Relaxed structures from a DFT study of these cases:
- an O vacancy with added H near the interface of HfO2/SiO2 on Si(001) (model 2)
- an O vacancy near the interface of HfO2/SiO2 on Si(001) (model 2)

They can include metastable forms and reference structures, such as a clean host or a free molecule. Learned potentials proposed many of the starting structures, and made any amorphous part.

A periodic cell (H5Hf33O129Si122, charge -1), relaxed in r2SCAN:
289
Lattice="10.8885 0 0 0 10.8885 0 -0.2638 -0.329 39.0348" pbc="T T T"
O 7.952 7.985 0.167
O 2.746 8.061 0.228
O 2.664 2.571 0.326
Si 9.024 9.173 0.541
Si 7.352 1.628 0.626
Si 1.653 6.89 0.581
Si 1.574 1.421 0.728
Si 8.973 3.436 0.707
Si 6.843 6.88 0.663
Si 3.846 9.184 0.722
Si 3.742 3.708 0.781
Si 10.777 8.02 1.717
Si 5.46 2.523 1.837
Si 10.771 2.529 1.946
Si 8.029 5.237 1.893
Si 2.673 10.722 2.022
Si 8.093 10.755 2.022
Si 2.619 5.308 2.051
Si 5.37 8.029 2.064
Si 9.464 6.636 3.186
Si 1.219 9.334 3.246
Si 4.093 1.202 3.297
Si 1.208 3.94 3.33
Si 6.694 3.915 3.306
Si 9.517 1.142 3.374
Si 4.024 6.624 3.386
Si 6.701 9.43 3.383
Si 8.094 2.547 4.644
Si 2.664 2.571 4.622
Si 2.605 8.004 4.645
Si 8.116 8 4.616
Si 5.365 5.247 4.715
Si 10.764 5.312 4.666
Si 10.842 10.672 4.712
Si 5.351 10.752 4.746
Si 1.326 1.187 6.006
Si 9.428 3.919 6.017
Si 1.268 6.646 6.025
Si 6.75 6.639 6.005
Si 9.449 9.334 6.048
Si 3.963 9.358 6.032
Si 6.741 1.22 6.054
Si 3.989 3.908 6.059
Si 10.826 2.552 7.347
Si 5.376 2.564 7.416
Si 2.627 5.291 7.394
Si 8.081 5.274 7.383
Si 5.355 7.989 7.357
Si 10.815 7.987 7.409
Si 2.639 10.722 7.405
Si 8.087 10.722 7.392
Si 4.011 1.184 8.746
Si 9.463 1.206 8.732
Si 1.272 3.914 8.738
Si 9.445 6.616 8.743
Si 6.714 9.342 8.726
Si 6.738 3.936 8.778
Si 4.001 6.649 8.759
Si 1.278 9.362 8.772
Si 2.645 2.556 10.08
Si 8.143 2.588 10.123
Si 5.364 5.293 10.123
Si 10.786 5.255 10.107
Si 2.651 8.017 10.146
Si 8.076 7.971 10.08
Si 5.365 10.702 10.086
Si 10.772 10.705 10.106
Si 1.25 1.205 11.405
Si 6.765 1.171 11.387
Si 4.021 3.893 11.454
Si 1.24 6.625 11.452
Si 6.744 6.639 11.487
Si 9.402 9.323 11.464
Si 4.032 9.383 11.515
Si 9.478 3.95 11.568
Si 2.607 -0.092 12.777
Si 5.457 2.527 12.751
Si 2.623 5.266 12.768
Si 10.753 7.964 12.841
Si 8.062 10.716 12.802
Si -0.017 2.527 12.869
Si 8.049 5.293 12.93
Si 5.454 8.039 12.865
Si 4.021 1.256 14.101
Si 4.032 6.617 14.063
Si 1.258 9.386 14.091
Si 9.382 1.219 14.15
Si 1.398 3.875 14.241
Si 6.798 3.766 14.26
Si 9.357 6.711 14.336
Si 6.67 9.517 14.323
Si 5.008 4.886 15.282
Si 2.815 8.156 15.33
Si 3.427 3.12 15.428
Si 10.545 4.95 15.365
Si 10.62 10.58 15.412
Si 7.522 1.813 15.481
H 9.516 3.922 15.649
Si 4.901 10.54 15.562
Si 8.292 8.488 15.685
O 3.87 9.271 15.894
O 9.548 9.479 16.038
H 0.409 0.329 16.577
O 2.08 7.366 16.566
H 5.279 5.265 16.703
O 0.3 5.323 16.823
O 3.797 2.709 17.012
O 4.935 0.312 17.081
O 8.162 1.996 17.051
O 7.58 8.325 17.188
Si 1.157 6.465 17.511
Si 4.625 1.661 17.922
O 0.073 7.448 18.208
Si 7.615 1.469 18.472
O 7.587 10.708 18.541
O 6.067 2.025 18.621
O 2.1 5.647 18.564
Si 7.578 9.099 18.613
O 3.867 7.465 19.116
O 3.572 1.515 19.194
O 6.326 8.53 19.52
O 8.869 8.568 19.474
O 4.17 9.98 19.485
O 8.606 2.024 19.644
Si 10.363 7.929 19.607
Si 3.046 6.206 19.726
Si 4.76 8.552 19.913
Si 3.635 0.363 20.286
O 4.15 5.184 20.286
O 0.556 8.819 20.353
O 10.002 6.6 20.544
O 10.473 3.792 20.631
O 6.761 5.828 20.767
Si 9.642 2.387 20.851
O 2.009 6.597 20.946
O 2.233 -0.103 21.014
O 10.726 1.141 21.025
Si 5.407 5.133 21.297
O 4.574 0.731 21.54
O 4.28 8.359 21.477
Hf 8.264 6.761 21.633
O 5.579 3.585 21.694
Hf 0.24 5.273 21.829
Hf 1.954 8.537 21.754
O 6.992 10.508 21.756
Si 1.011 0.563 21.962
O 8.803 2.433 22.253
O 9.124 8.679 22.261
Si 5.7 0.261 22.551
O 6.838 7.987 22.649
Si 7.717 9.387 22.692
O 9.165 5.499 22.77
O 5.083 5.77 22.822
O 0.682 10.045 22.752
O 1.634 1.634 22.956
O 0.573 7.389 23.014
O -0.015 3.81 23.146
O 2.058 5.054 23.157
O 6.094 1.529 23.5
Hf 5.406 3.568 23.63
Hf 4.932 7.741 23.628
O 2.929 8.228 23.566
O 5.404 10.02 23.715
Hf 9.113 3.356 23.959
Hf 10.373 8.889 24.065
O 8.143 10.075 24.1
Hf 1.624 3.236 24.154
O 3.691 2.816 24.332
O 7.198 4.017 24.308
Hf 1.967 6.591 24.495
O 8.959 7.748 25.022
O -0.123 2.438 25.241
O 3.83 6.551 25.192
Hf 6.694 0.393 25.251
O 8.268 1.883 25.304
O 6.158 7.519 25.3
O 0.672 5.255 25.403
O 0.083 10.283 25.455
O 0.668 7.86 25.659
O 5.217 4.354 25.892
O 9.107 4.511 25.951
O 5.842 1.934 26.206
O 2.057 3.351 26.174
Hf 9.983 6.365 26.157
Hf 9.813 0.854 26.31
Hf 3.923 2.699 26.437
Hf 7.175 3.6 26.42
Hf 7.498 8.561 26.476
O 5.724 10.02 26.462
O 8.223 10.491 26.571
Hf 5.174 6.279 26.761
Hf 0.236 3.73 27.052
O 3.313 0.901 27.211
Hf 1.226 9.467 27.175
O 3.104 8.74 27.294
O 6.855 5.239 27.549
O 8.958 7.556 27.52
O 9.735 2.348 27.708
O 0.064 0.073 27.911
O -0.153 5.577 27.906
O 6.249 7.766 27.869
O 3.825 6.128 28.247
Hf 4.52 10.088 28.151
O 7.262 2.805 28.328
O 3.856 3.399 28.348
O 1.119 2.716 28.548
O 0.758 8.074 28.52
O 6.467 10.086 29.108
Hf 2.839 1.739 29.162
O 2.367 10.225 29.199
Hf 9.933 7.138 29.32
Hf 2.735 7.633 29.251
O 4.644 0.844 29.388
Hf 10.489 1.39 29.464
Hf 7.171 4.499 29.539
O 8.613 0.732 29.632
Hf 6.617 1.272 29.571
O 4.428 8.582 29.673
O 8.877 5.453 29.767
Hf 6.381 8.093 29.919
Hf 4.109 4.68 30.007
O 5.904 6.004 30.007
O 8.522 8.395 30.114
O 5.669 3.176 30.273
O 1.436 1.249 30.529
O 2.694 5.971 30.511
O 2.908 3.186 30.831
O 10.495 10.427 30.801
O -0.159 6.454 31.025
O 10.467 2.851 31.059
O 1.868 8.216 31.063
Hf 1.63 10.186 31.189
Hf 8.516 10.289 31.243
O 7.852 3.811 31.387
O 7.024 1.103 31.509
Hf 9.699 4.726 31.586
O 6.751 9.208 31.683
Hf 1.368 2.713 32.038
O 3.383 10.414 32.053
O 4.937 4.706 32.15
Hf 6.156 2.859 32.328
Hf 1.564 6.53 32.252
O 0.811 4.587 32.489
O 5.404 7.397 32.568
O 1.118 0.717 32.92
O 4.727 1.598 32.928
Si 6.18 8.72 33.13
Si 4.756 5.993 33.151
O 8.856 10.334 33.215
Si 4.194 0.131 33.3
O 9.009 5.403 33.29
O 3.196 6.255 33.361
O 0.594 7.619 33.586
O 5.28 9.898 33.772
O 6.609 3.338 34.179
O 7.408 8.416 34.152
Si 1.662 0.911 34.433
O 1.587 2.611 34.377
O 5.633 5.771 34.48
O 3.149 0.336 34.565
Si 8.551 9.529 34.588
Si 9.254 5.161 34.856
O 10.196 3.823 34.994
Si 0.054 7.656 35.093
Si 6.42 4.554 35.203
O 9.919 8.91 35.218
Si 0.807 3.572 35.524
O 10.059 6.372 35.525
O 0.747 0.395 35.642
O 1.642 4.909 35.741
O 7.892 5.003 35.7
O 7.896 10.392 35.809
O 1.353 7.555 36.096
O 5.497 4.253 36.49
Si 1.946 6.173 36.735
O 0.735 2.667 36.859
O 3.564 6.182 36.907
Si 0.224 1.129 37.004
O 9.512 1.087 37.08
Si 8.343 -0.023 37.288
Si 4.691 5.183 37.538
O 7.112 0.674 38.101
O 1.158 5.878 38.135
O 8.991 9.643 38.155
O 0.846 0.45 38.319
H 9.083 3.491 38.354
O 3.924 4.112 38.447
O 5.766 6.054 38.37
H 4.211 9.448 38.547

A periodic cell (H5Hf33O129Si122, net moment 1 μB), relaxed in r2SCAN:
289
Lattice="10.8885 0 0 0 10.8885 0 -0.2638 -0.329 39.0348" pbc="T T T"
O 7.948 7.983 0.179
O 2.74 8.064 0.238
O 2.659 2.572 0.337
Si 9.019 9.174 0.541
Si 7.349 1.627 0.622
Si 1.649 6.889 0.576
Si 1.568 1.421 0.724
Si 8.968 3.437 0.705
Si 6.836 6.878 0.664
Si 3.842 9.187 0.721
Si 3.74 3.71 0.779
Si 10.773 8.02 1.715
Si 5.457 2.522 1.837
Si 10.765 2.531 1.944
Si 8.023 5.236 1.894
Si 2.667 10.724 2.023
Si 8.088 10.756 2.024
Si 2.615 5.31 2.05
Si 5.364 8.031 2.065
Si 9.459 6.637 3.184
Si 1.214 9.334 3.245
Si 4.087 1.204 3.296
Si 1.202 3.941 3.327
Si 6.688 3.915 3.306
Si 9.512 1.145 3.374
Si 4.018 6.627 3.386
Si 6.695 9.433 3.383
Si 8.089 2.549 4.645
Si 2.658 2.573 4.62
Si 2.598 8.005 4.645
Si 8.11 8.001 4.613
Si 5.359 5.249 4.713
Si 10.758 5.313 4.665
Si 10.836 10.673 4.711
Si 5.343 10.753 4.747
Si 1.321 1.19 6.004
Si 9.422 3.922 6.018
Si 1.261 6.647 6.024
Si 6.743 6.641 6.004
Si 9.443 9.336 6.045
Si 3.956 9.359 6.033
Si 6.734 1.221 6.054
Si 3.982 3.91 6.056
Si 10.82 2.553 7.345
Si 5.37 2.569 7.414
Si 2.621 5.292 7.392
Si 8.075 5.279 7.383
Si 5.349 7.989 7.358
Si 10.807 7.989 7.406
Si 2.632 10.725 7.406
Si 8.079 10.721 7.391
Si 4.007 1.188 8.745
Si 9.454 1.208 8.729
Si 1.265 3.916 8.735
Si 9.438 6.622 8.744
Si 6.707 9.341 8.729
Si 6.73 3.942 8.776
Si 3.992 6.65 8.759
Si 1.268 9.363 8.769
Si 2.644 2.562 10.076
Si 8.135 2.592 10.117
Si 5.356 5.295 10.127
Si 10.782 5.261 10.104
Si 2.641 8.018 10.142
Si 8.071 7.975 10.088
Si 5.359 10.705 10.087
Si 10.759 10.704 10.103
Si 1.247 1.203 11.39
Si 6.761 1.177 11.387
Si 4.01 3.899 11.458
Si 1.232 6.629 11.452
Si 6.733 6.644 11.496
Si 9.396 9.327 11.473
Si 4.019 9.386 11.508
Si 9.47 3.952 11.559
Si 2.588 -0.099 12.77
Si 5.434 2.51 12.751
Si 0.003 2.55 12.845
Si 2.618 5.277 12.772
Si 10.744 7.963 12.846
Si 8.041 10.718 12.809
Si 8.064 5.308 12.931
Si 5.431 8.046 12.867
Si 9.461 1.173 14.114
Si 3.98 1.258 14.105
Si 4.015 6.63 14.08
Si 1.256 9.374 14.095
Si 6.725 3.831 14.235
Si 1.394 3.884 14.242
Si 6.663 9.499 14.328
Si 9.355 6.718 14.355
Si 4.96 4.907 15.324
Si 7.776 2.07 15.434
Si 3.4 3.124 15.442
Si 10.552 4.96 15.369
Si 2.79 8.149 15.355
Si 10.64 10.55 15.444
H 9.508 3.923 15.613
Si 4.858 10.529 15.563
Si 8.279 8.479 15.703
O 3.844 9.276 15.922
O 9.531 9.482 16.041
H 0.406 0.316 16.61
O 2.036 7.362 16.571
H 5.273 5.265 16.737
O 0.305 5.287 16.829
O 5.01 0.373 17.028
O 8.151 2.003 17.039
O 3.794 2.713 17.013
O 7.557 8.326 17.187
Si 1.145 6.44 17.539
Si 4.634 1.677 17.93
O 0.042 7.394 18.232
Si 7.613 1.472 18.486
O 7.569 10.72 18.501
O 6.078 2.059 18.607
O 2.122 5.63 18.555
Si 7.574 9.105 18.618
O 3.863 7.466 19.097
O 3.581 1.507 19.181
O 8.89 8.618 19.437
O 4.173 9.985 19.447
O 6.321 8.536 19.511
O 8.626 2.023 19.622
Si 10.345 7.92 19.629
Si 3.057 6.205 19.727
Si 4.751 8.555 19.903
Si 3.632 0.35 20.279
O 4.175 5.197 20.276
O 0.564 8.803 20.339
O 10.457 3.817 20.605
O 9.962 6.607 20.576
O 6.784 5.813 20.795
Si 9.645 2.408 20.855
O 2.007 6.585 20.935
O 2.225 -0.106 20.991
O 10.732 1.164 21.034
Si 5.414 5.135 21.314
O 4.578 0.714 21.524
O 4.264 8.373 21.459
O 5.564 3.582 21.699
Hf 8.265 6.721 21.721
O 6.986 10.488 21.732
Hf 0.252 5.264 21.848
Hf 1.949 8.528 21.761
Si 1.015 0.562 21.963
O 8.779 2.457 22.234
O 9.122 8.658 22.245
Si 5.703 0.244 22.541
O 6.838 7.984 22.668
Si 7.725 9.384 22.679
O 0.676 10.038 22.736
O 9.204 5.465 22.841
O 5.084 5.781 22.826
O 1.666 1.606 22.963
O 0.572 7.384 23.008
O 0.01 3.741 23.095
O 2.052 5.052 23.154
O 6.105 1.514 23.48
Hf 5.417 3.537 23.64
Hf 4.932 7.737 23.649
O 2.93 8.222 23.564
O 5.411 10.009 23.71
Hf 9.133 3.358 23.959
Hf 10.367 8.894 24.074
O 8.176 10.097 24.063
Hf 1.638 3.223 24.152
O 3.695 2.799 24.331
O 7.208 4.009 24.298
Hf 1.962 6.589 24.502
O 8.95 7.754 25.019
Hf 6.71 0.386 25.242
O -0.111 2.437 25.238
O 3.826 6.55 25.196
O 8.279 1.878 25.294
O 6.157 7.513 25.312
O 0.652 5.247 25.375
O 0.095 10.283 25.452
O 0.662 7.855 25.654
O 5.221 4.348 25.883
O 9.105 4.502 25.949
O 5.845 1.932 26.171
O 2.068 3.369 26.169
Hf 9.975 6.361 26.152
Hf 9.819 0.852 26.307
Hf 3.924 2.687 26.442
Hf 7.179 3.596 26.416
Hf 7.484 8.554 26.501
O 5.734 10.018 26.46
O 8.232 10.479 26.552
Hf 5.17 6.264 26.77
Hf 0.242 3.728 27.05
O 3.313 0.889 27.202
Hf 1.233 9.469 27.185
O 3.106 8.724 27.297
O 6.855 5.232 27.547
O 8.95 7.544 27.522
O 9.736 2.347 27.703
O 0.06 0.069 27.91
O -0.144 5.577 27.893
O 6.23 7.757 27.881
O 3.819 6.108 28.249
Hf 4.524 10.07 28.152
O 7.252 2.792 28.319
O 3.862 3.381 28.349
O 1.125 2.704 28.538
O 0.755 8.071 28.52
O 6.468 10.068 29.109
Hf 2.836 1.72 29.161
O 2.363 10.229 29.189
Hf 9.929 7.131 29.322
Hf 2.731 7.614 29.25
O 4.645 0.829 29.38
Hf 10.484 1.386 29.462
Hf 7.172 4.486 29.538
O 8.611 0.721 29.623
Hf 6.616 1.26 29.57
O 4.419 8.571 29.68
O 8.883 5.436 29.756
Hf 6.369 8.078 29.94
Hf 4.107 4.661 30.011
O 5.903 5.987 30.006
O 8.512 8.379 30.119
O 5.671 3.161 30.275
O 1.429 1.241 30.527
O 2.693 5.956 30.512
O 2.908 3.168 30.831
O 10.491 10.417 30.798
O -0.162 6.448 31.025
O 10.465 2.847 31.054
O 1.866 8.208 31.058
Hf 1.624 10.178 31.187
Hf 8.512 10.282 31.241
O 7.851 3.807 31.387
O 7.031 1.095 31.507
Hf 9.698 4.72 31.585
O 6.744 9.211 31.687
Hf 1.364 2.705 32.036
O 3.376 10.412 32.051
O 4.933 4.692 32.151
Hf 6.159 2.847 32.331
Hf 1.563 6.524 32.251
O 0.811 4.58 32.489
O 5.418 7.381 32.551
O 1.11 0.709 32.919
O 4.737 1.58 32.934
Si 4.758 5.984 33.144
Si 6.177 8.71 33.131
O 8.854 10.327 33.214
Si 4.19 0.118 33.302
O 9.008 5.398 33.29
O 3.199 6.258 33.356
O 0.594 7.615 33.585
O 5.263 9.874 33.776
O 6.609 3.334 34.181
O 7.405 8.41 34.154
Si 1.656 0.903 34.43
O 1.583 2.603 34.379
O 5.63 5.768 34.478
O 3.142 0.326 34.565
Si 8.549 9.522 34.585
Si 9.253 5.157 34.856
O 10.193 3.817 34.999
Si 0.051 7.652 35.09
Si 6.42 4.552 35.2
O 9.915 8.904 35.221
Si 0.805 3.566 35.522
O 10.061 6.366 35.526
O 0.739 0.39 35.643
O 1.643 4.901 35.744
O 7.89 5.003 35.701
O 7.895 10.389 35.808
O 1.349 7.552 36.097
O 5.499 4.254 36.492
Si 1.942 6.17 36.73
O 0.734 2.664 36.862
O 3.559 6.182 36.914
Si 0.22 1.127 37
O 9.508 1.087 37.091
Si 8.34 -0.025 37.284
Si 4.688 5.182 37.534
O 7.108 0.67 38.104
O 1.157 5.877 38.136
O 8.986 9.643 38.16
O 0.842 0.448 38.321
H 9.081 3.498 38.355
O 5.758 6.054 38.377
O 3.927 4.111 38.45
H 4.208 9.453 38.549

A periodic cell (H5Hf33O129Si122, net moment 1 μB), relaxed in r2SCAN:
289
Lattice="10.8885 0 0 0 10.8885 0 -0.2638 -0.329 39.0348" pbc="T T T"
O 7.946 7.975 0.186
O 2.733 8.052 0.248
O 2.662 2.563 0.344
Si 9.018 9.165 0.548
Si 7.35 1.617 0.628
Si 1.643 6.877 0.585
Si 1.571 1.408 0.721
Si 8.966 3.427 0.712
Si 6.835 6.868 0.668
Si 3.837 9.174 0.729
Si 3.741 3.701 0.788
Si 10.768 8.007 1.727
Si 5.456 2.509 1.847
Si 10.764 2.514 1.944
Si 8.02 5.224 1.901
Si 2.663 10.712 2.028
Si 8.083 10.745 2.033
Si 2.609 5.297 2.06
Si 5.36 8.017 2.07
Si 9.452 6.622 3.195
Si 4.082 1.188 3.304
Si 1.196 3.924 3.334
Si 6.687 3.903 3.315
Si 1.21 9.323 3.254
Si 9.51 1.134 3.38
Si 4.012 6.615 3.394
Si 6.688 9.418 3.391
Si 2.65 2.556 4.628
Si 8.1 7.986 4.622
Si 8.089 2.538 4.655
Si 5.352 5.235 4.721
Si 10.749 5.293 4.675
Si 2.592 7.992 4.655
Si 10.83 10.661 4.719
Si 5.335 10.735 4.758
Si 1.313 1.174 6.017
Si 9.417 3.907 6.043
Si 1.252 6.63 6.029
Si 6.733 6.626 6.015
Si 9.434 9.323 6.049
Si 6.73 1.208 6.055
Si 3.974 3.895 6.061
Si 3.947 9.342 6.052
Si 10.819 2.533 7.37
Si 5.365 2.554 7.415
Si 2.611 5.274 7.397
Si 8.059 5.268 7.403
Si 5.338 7.968 7.378
Si 10.794 7.972 7.409
Si 2.618 10.709 7.424
Si 8.07 10.708 7.394
Si 4.004 1.178 8.749
Si 9.444 1.182 8.744
Si 6.7 9.332 8.736
Si 1.269 3.903 8.756
Si 6.711 3.923 8.793
Si 3.975 6.621 8.775
Si 9.425 6.617 8.757
Si 1.248 9.339 8.781
Si 2.661 2.551 10.098
Si 8.124 2.572 10.125
Si 10.768 5.248 10.107
Si 8.062 7.981 10.106
Si 5.347 10.692 10.092
Si 10.736 10.67 10.128
Si 5.327 5.263 10.155
Si 2.618 7.99 10.152
Si 1.248 1.178 11.37
Si 6.753 1.155 11.395
Si 4.009 3.869 11.537
Si 1.208 6.606 11.47
Si 6.711 6.639 11.48
Si 9.378 9.311 11.541
Si 3.998 9.369 11.498
Si 9.457 3.938 11.556
Si 0 2.519 12.819
Si 5.472 2.462 12.821
Si 2.554 5.241 12.817
Si 2.568 10.762 12.764
Si 8.034 5.308 12.904
Si 10.72 7.91 12.901
Si 5.399 8.027 12.85
Si 8.008 10.737 12.871
Si 3.958 1.209 14.114
Si 9.469 1.202 14.108
Si 3.975 6.623 14.06
Si 1.221 9.374 14.105
Si 1.315 3.828 14.296
Si 6.777 3.841 14.264
Si 6.629 9.444 14.332
Si 9.333 6.613 14.405
Si 4.939 4.901 15.285
Si 3.385 3.101 15.419
Si 2.742 8.116 15.357
Si 10.371 4.726 15.479
Si 10.595 10.564 15.461
Si 4.82 10.465 15.576
Si 8.265 8.423 15.689
Si 8.377 3.397 16.035
O 3.797 9.228 15.967
O 9.501 9.454 15.997
O 1.954 7.247 16.492
H 0.362 0.276 16.654
H 5.216 5.254 16.707
O 0.207 5.172 16.885
O 5.046 0.34 17.009
O 8.341 2.001 16.957
O 3.843 2.695 16.972
H 7.878 4.438 17.003
O 7.555 8.299 17.179
Si 1.082 6.355 17.51
Si 4.71 1.677 17.881
O 0.017 7.359 18.196
O 7.646 -0.153 18.409
Si 7.72 1.49 18.384
O 6.184 2.087 18.465
O 2.109 5.599 18.521
Si 7.591 9.124 18.583
O 3.885 7.434 19.037
O 3.689 1.527 19.158
O 8.893 8.62 19.422
O 4.113 9.961 19.381
O 6.316 8.599 19.473
O 8.672 2.025 19.583
Si 10.348 7.913 19.595
Si 3.061 6.187 19.677
Si 4.74 8.553 19.842
Si 3.652 0.346 20.231
O 4.177 5.181 20.239
O 0.581 8.794 20.287
O 10.484 3.818 20.577
O 9.972 6.607 20.552
Si 9.67 2.411 20.828
O 6.786 5.819 20.756
O 2.236 -0.078 20.944
O 2.018 6.579 20.888
O -0.138 1.168 21.021
Si 5.42 5.131 21.274
O 4.258 8.369 21.401
O 4.607 0.673 21.477
O 5.582 3.579 21.662
Hf 8.274 6.715 21.689
Hf 1.969 8.521 21.712
O 7.021 10.489 21.724
Hf 0.267 5.265 21.822
Si 1.039 0.564 21.939
O 8.791 2.462 22.2
O 9.135 8.655 22.235
Si 5.719 0.228 22.515
O 6.845 7.973 22.63
Si 7.732 9.37 22.669
O 0.704 10.029 22.698
O 9.21 5.458 22.808
O 5.092 5.773 22.79
O 1.685 1.599 22.951
O 0.591 7.373 22.968
O 0.022 3.739 23.069
O 2.066 5.046 23.12
O 6.101 1.504 23.455
O 2.942 8.209 23.518
Hf 5.432 3.541 23.602
Hf 4.944 7.736 23.617
O 5.411 9.989 23.672
Hf 9.144 3.353 23.93
Hf 10.397 8.879 24.038
Hf 1.646 3.222 24.13
O 8.15 10.059 24.076
O 3.709 2.82 24.309
O 7.219 4.005 24.269
Hf 1.982 6.582 24.466
O 8.975 7.737 24.979
Hf 6.716 0.396 25.226
O -0.101 2.432 25.211
O 3.84 6.556 25.172
O 8.293 1.875 25.268
O 0.672 5.237 25.346
O 6.168 7.524 25.275
O 0.097 10.269 25.424
O 0.681 7.842 25.614
O 5.24 4.375 25.857
O 9.115 4.5 25.917
O 5.854 1.955 26.138
O 2.076 3.359 26.149
Hf 9.996 6.353 26.123
Hf 9.836 0.847 26.286
Hf 3.949 2.736 26.412
Hf 7.193 3.608 26.392
Hf 7.526 8.563 26.44
O 5.738 10.041 26.438
O 8.245 10.491 26.545
Hf 5.186 6.294 26.751
Hf 0.248 3.721 27.026
O 3.359 0.956 27.243
O 3.13 8.77 27.231
Hf 1.236 9.439 27.164
O 6.865 5.24 27.529
O 8.978 7.551 27.484
O 9.754 2.337 27.684
O 6.284 7.776 27.834
O 0.095 0.07 27.886
O -0.149 5.557 27.865
Hf 4.524 10.112 28.128
O 3.85 6.187 28.248
O 7.258 2.797 28.295
O 3.896 3.478 28.32
O 1.138 2.731 28.529
O 0.765 8.021 28.474
O 6.492 10.113 29.07
Hf 2.907 1.86 29.162
O 2.348 10.06 29.187
Hf 9.948 7.118 29.296
Hf 2.744 7.705 29.265
O 4.633 0.831 29.425
Hf 10.529 1.383 29.444
Hf 7.188 4.491 29.514
O 8.634 0.764 29.639
Hf 6.626 1.271 29.565
O 4.476 8.606 29.649
O 8.901 5.43 29.74
Hf 6.424 8.118 29.875
Hf 4.148 4.764 30.001
O 5.952 6.029 29.991
O 8.565 8.416 30.077
O 5.672 3.193 30.254
O 1.515 1.247 30.487
O 2.731 6.027 30.521
O 2.921 3.258 30.807
O 10.52 10.465 30.791
O 10.509 2.839 31.04
O -0.147 6.433 31.006
O 1.838 8.219 31.082
Hf 1.651 10.188 31.179
Hf 8.542 10.306 31.237
O 7.867 3.795 31.361
O 7.02 1.101 31.506
Hf 9.715 4.708 31.571
O 6.79 9.188 31.664
Hf 1.402 2.719 32.02
O 4.963 4.746 32.132
O 3.401 10.383 32.053
Hf 6.154 2.871 32.307
Hf 1.566 6.525 32.255
O 0.819 4.577 32.488
O 5.376 7.433 32.602
O 1.146 0.732 32.901
O 4.686 1.63 32.871
Si 6.195 8.742 33.118
Si 4.756 6.012 33.159
O 8.875 10.34 33.212
Si 4.208 0.15 33.275
O 9.018 5.377 33.278
O 3.19 6.236 33.373
O 0.588 7.601 33.592
O 5.337 9.961 33.744
O 7.417 8.425 34.145
O 6.585 3.329 34.169
Si 1.683 0.917 34.419
O 1.603 2.614 34.376
O 5.632 5.771 34.486
O 3.172 0.345 34.553
Si 8.561 9.531 34.583
Si 9.255 5.144 34.847
O 10.201 3.81 34.998
Si 0.046 7.645 35.095
Si 6.413 4.545 35.196
O 9.922 8.906 35.223
Si 0.813 3.564 35.52
O 10.047 6.362 35.523
O 0.762 0.393 35.626
O 1.642 4.902 35.749
O 7.891 4.978 35.689
O 7.907 10.392 35.81
O 1.341 7.546 36.108
O 5.495 4.248 36.492
Si 1.939 6.166 36.739
O 0.746 2.658 36.858
O 3.556 6.177 36.926
Si 0.239 1.119 36.991
O 9.528 1.074 37.092
Si 8.352 -0.03 37.288
Si 4.689 5.174 37.538
O 7.122 0.667 38.108
O 1.153 5.867 38.144
O 8.989 9.634 38.168
O 0.863 0.438 38.31
H 9.076 3.486 38.36
O 5.762 6.047 38.377
O 3.933 4.105 38.462
H 4.203 9.439 38.556
